DFT results

Crystal & Space group & System & Method & Remark & Result \\
\hline
Ag$_2$GeTe$_3$ & No. 44 & - & PBEsol & - & mean atomic volume 30.3 Å³ per atom \\
Rb$_2$GeBr$_2$I$_2$ & No. 139 & - & PET-OMat-S+D3(BJ) (machine-learned potential) & without LO-TO splitting & top zone-centre optical mode 95 1/cm \\
RbTe & No. 189 & P substitutional on Te (P$_{\mathrm{Te}}$) (site 2 of 2), substitution level 1/18 & r²SCAN & - & unit-cell parameter a 10.05 Å; mean nearest-neighbor distance d$_{NN}$ of the dopant site 2.382 Å \\
Cd$_5$Zn$_3$S$_6$Te$_2$ & No. 160 & Sb substitutional on Cd (Sb$_{\mathrm{Cd}}$) (site 5 of 5), substitution level 1/15 & r²SCAN & - & theoretical energy gap between occupied and unoccupied states 0.102 eV \\
La$_4$P$_3$Sb & No. 47 & C substitutional on P (C$_{\mathrm{P}}$) (site 2 of 2), substitution level 1/12 & PBEsol & - & electronic density of states near the Fermi level (within about 0.4 eV) 0.417 states/eV per atom \\
In2Ga3Al2Sb7 & Imm2 & neutral Sb vacancy (site 3 of 7), 28-atom cell, from the pure elements & r²SCAN & - & ΔE$_f$ 2.50 eV \\
CaNi4Ge6 & I-42m & (001) surface, 13.1 Å film & MVS & - & electronic density of states near the Fermi level (within about 0.2 eV) 0.369 states/eV per atom \\
ScCu$_2$O$_4$ & No. 15 & Mg substitutional on Sc (Mg$_{\mathrm{Sc}}$), substitution level 1/4 & HSE06 & - & total magnetic moment per cell 3 μ_B; maximum local spin moment 0.691 μ_B \\